Calculated properties

rev-vdW-DF2 predicts that an overlayer of AlF on Al-terminated Ni2Al3(10-11) (A = 1.21 nm²) (remark: not checked against measurements; lies above a mixture of thinner and denser layers in rev-vdW-DF2) has a coverage-averaged adsorption energy at 2.5/nm², per adsorbate, negative when stable of -1.94 eV, a coverage-averaged adsorption energy at 4.1/nm², per adsorbate, negative when stable of -1.84 eV and a coverage-averaged adsorption energy at 6.6/nm², per adsorbate, negative when stable of -1.94 eV.
r2SCAN+rVV10//rev-vdW-DF2 gives surface-bound CH3 on the (100) facet of rhodium (A = 1.16 nm²) (remark: a forced packing, past saturation) a coverage-averaged adsorption energy at 11.2/nm², per adsorbate, negative when stable of -1.60 eV.
RPBE//rev-vdW-DF2 predicts that an adlayer of cod on Al/Cu-terminated θ-CuAl2(101) (1.41 nm² cell, cod: 1,5-cyclooctadiene) (remark: not checked against measurements; the surface itself rearranges; a forced packing, past saturation) has a coverage-averaged adsorption energy at 5.0/nm², per adsorbate, negative when stable of 4.21 eV.
optB88-vdW//rev-vdW-DF2 predicts that RuAl(110) slab with Al/Ru termination and an AlCl adsorbate layer (A = 1.01 nm²) (remark: not checked against measurements; at best metastable in rev-vdW-DF2; a forced packing, past saturation) has a coverage-averaged adsorption energy at 12.8/nm², per adsorbate, negative when stable of -2.12 eV.